DFT results

Crystal, Symmetry, Case, Theory, Remark, Result
Y2Zr3C2N3, I4/mmm, -, r2SCAN, -, volume 13.5 Å³ per atom
MgZnPN3, Cc, -, HSE06, -, computed smallest direct gap 5.55 eV; ρ_calc 4.23 g/cm3; decomposition energy (negative if stable) -1 meV/atom
LiBeAl3Si33C36, Cm, -, r2SCAN, -, electronic part of the relative permittivity at the r²SCAN level 6.71
BaLa3Sc2Mg2Ge4H3, P4/nmm, (001) slab, r2SCAN, -, γ_surf 0.20 J/m2
Lu8O11, P1, -, r2SCAN, -, ρ_calc 9.41 g/cm3; decomposition energy (negative if stable) 32 meV/atom; cohesion energy 7.16 eV/atom
ZnScGaO4, P2/m, -, HSE06, -, computed E_gap 4.25 eV
Sc3Hg2N2, R-3m, -, r2SCAN+rVV10, -, total magnetic moment per atom 0.00 μB per atom
WMn2Pt5, Cmmm, -, r2SCAN, -, total magnetic moment per atom 0.86 μB per atom
Ba3AlO3NHF, Cmce, (111) surface, r2SCAN+rVV10, about 0.9 eV less on a face of like energy, CBM depth below vacuum (semi-local functional) 0.39 eV; ionisation energy I at the semilocal level 4.31 eV
Cd4(NO3)F7, C2/m, (001) surface, r2SCAN+D3, -, ionisation energy I at the semilocal level 8.38 eV; CBM depth below vacuum (semi-local functional) 6.65 eV
K4YBi3S8, R-3m, -, r2SCAN+rVV10, -, compression modulus 50 GPa
Pr3Tb3Al2Br6, Fmmm, -, r2SCAN+rVV10, -, G-modulus 32 GPa; tensile modulus 79 GPa
Co2Cu19Si2, P4/mmm, -, "a learned potential, on a structure that the potential relaxed and DFT didn't", -, "equilibrium volume V_0 from ML force field relaxation only (no DFT relaxation) 11.69 Å³ per atom; formation energy from a machine-learning potential on its own relaxed structure without DFT relaxation -0.037 eV/atom; energy relative to competing phases from a machine-learning potential, on a geometry optimized with the potential but not with DFT 60 meV/atom"
ErRh3Si2, Imma, (101) slab, r2SCAN, -, WF 4.61 eV
Fe2Ni3Al, C2/m, -, r2SCAN, -, largest local moment 2.89 Bohr magnetons; μ_0M_s 1.20 T; magnitude of the spin polarisation of the Fermi-level density of states 36 %; energy of the lowest non-ferromagnetic order relative to the ferromagnetic state 41 meV per magnetic atom
CsLaF4, Pnma, -, r2SCAN, -, volume 18.1 Å³ per atom
Sc2TiTa2N5, R-3m, -, r2SCAN, -, ρ_calc 8.97 g/cm3; decomposition energy (negative if stable) 79 meV/atom; cohesion energy 7.06 eV/atom; electronic density of states at the Fermi level N(E_F) 0.17 per eV per atom
Ag5Cd3MnAlGe2Te6Se6, P1, -, r2SCAN+rVV10, -, volume 28.5 Å³ per atom
Pd2CuAg, P4/mmm, -, r2SCAN, -, total magnetic moment per atom 0.00 μB per atom
PbYO, P4/nmm, (001) slab, r2SCAN, "on the Y side of (001), next to Y", E_TS for H2 dissociation in r2SCAN -0.02 eV; final-state energy for H2 dissociation onto adjacent sites (r2SCAN) -1.52 eV
RbSr2NCl2, P-3m1, -, DD-RSH-CAM with spin-orbit coupling, -, computed E_gap 3.33 eV
Ba3Ir4Ge16, I4/mmm, -, r2SCAN+rVV10, -, ρ_calc 8.18 g/cm3; decomposition energy (negative if stable) 14 meV/atom; cohesion energy 4.84 eV/atom; electronic density of states at the Fermi level N(E_F) 0.48 per eV per atom
BaInAlO4, P6_3, -, HSE06, -, computed E_gap 4.36 eV
Pt3Ge, R-3, -, r2SCAN, -, E_form -0.19 eV/atom
PtSnTe, Pca21, -, HSE06, -, computed E_gap 0.17 eV
LiBaN, P4_2/mmc, "(101) slab, different surface termination", r2SCAN, -, γ_surf 0.57 J/m2
ScSiTe, P-3m1, -, r2SCAN, -, total magnetic moment per atom 0.00 μB per atom
ScIn3S6, R3, -, PBEsol, -, compression modulus 82 GPa
KTi2As2O, I4/mcm, -, r2SCAN, -, ρ_calc 4.08 g/cm3; decomposition energy (negative if stable) 5 meV/atom; cohesion energy 4.68 eV/atom; electronic density of states at the Fermi level N(E_F) 0.46 per eV per atom
Zr2W3Re, R-3m, (21-31) slab, LDA, -, WF 4.07 eV
ZrSiSb, P4/nmm, (001) slab, the study of adsorption in HSE06+D4 (starting from r2SCAN's structures), -, hydrogen adsorption energy E_ads at the HSE06-D4 level -0.26 eV
Zr7Nb2N9, Fm-3m, neutral missing N atom, r2SCAN, -, ΔM_tot per vacancy 0.00 Bohr magnetons